{"formula": "lanthanum silver cadmium phosphide LaAgCdP₂", "sg": "P3m1, #156", "case": "neutral cadmium antisite on the lanthanum site (CdLa), 45-atom cell, chemical potentials of the pure elements", "xc": "PET-OMat-S+D3(BJ) (machine-learned potential)", "defect formation energy [eV]": 4.5}
{"formula": "scandium monosilicate", "sg": "I4₁/amd, #141", "case": "neutral silicon vacancy (VSi), 32-atom cell, chemical potentials of the pure elements", "xc": "PBEsol", "defect formation energy [eV]": 16.0}
{"formula": "Pd2AgGa", "case": "(110) film, about 8 Å thick, with Cd for the outermost Ag", "xc": "r²SCAN", "electronic DOS in a window of about ±0.2 eV centered on the Fermi energy [states/eV per atom]": 0.338}
{"formula": "NaTl2AlF6", "sg": "Fm-3m", "case": "neutral Tl-on-Al antisite, 40-atom cell, from the pure elements", "xc": "r²SCAN+D3(BJ)-ATM", "defect formation energy [eV]": 8.4}
{"formula": "AlGa₃SeTe₅", "sg": "Cm, #8", "xc": "HSE06", "volume [A^3/atom]": 32}
{"formula": "intermetallic ScZrRuCo(110) slab", "sg": "F4̄3m, #216", "case": "11.2 Å thick film", "xc": "HSE06", "electronic DOS in a window of about ±0.2 eV centered on the Fermi energy [states/eV per atom]": 0.514}
{"formula": "Co₂SrGeN", "sg": "Cmcm, #63", "xc": "r²SCAN", "ΔHf [eV per atom]": -0.4}
{"formula": "intermetallic Ti₃Mo₂", "case": "(0001) film, ≈9-Å-thick layer, film plane {111} in the underlying cubic frame, outermost Ti exchanged for V", "xc": "r²SCAN", "remark": "doubtful", "electronic DOS in a window of about ±0.2 eV centered on the Fermi energy [states/eV per atom]": 0.641, "spin polarization ratio near the Fermi energy [%]": 10.15, "maximum local spin moment [μ_B]": 2.062}
{"formula": "barium magnesium oxide BaMg₂O₃", "sg": "Immm, #71", "case": "(100) facet, 3.5 Å thick film", "xc": "r²SCAN", "γ_surf [J m⁻²]": 1.2}
{"formula": "niobium tungsten vanadium carbide Nb₃WV₂C₆", "sg": "Pm, #6", "case": "neutral niobium vacancy (Vac_Nb) (site 3 of 3), 24 atoms per supercell", "xc": "OFR2", "electronic DOS in a window of about ±0.4 eV centered on the Fermi energy [states/eV per atom]": 0.389}
{"formula": "intermetallic Y₃Pt₂AuZn₃(101̄0) slab", "sg": "P6̄2m, #189", "case": "12.6 Å thick film", "xc": "HSE06", "remark": "doubtful: it includes the strain energy of another functional's geometry", "γ_surf [J m⁻²]": 1.5}
{"formula": "iron rhenium germanide Fe₁₈ReGe₁₇", "sg": "P6̄2m, #189", "xc": "PBEsol+DMFT", "largest screened d-shell local moment in the paramagnetic phase [μ_B]": 1.292, "maximum instantaneous local moment of a d shell [μ_B]": 2.062}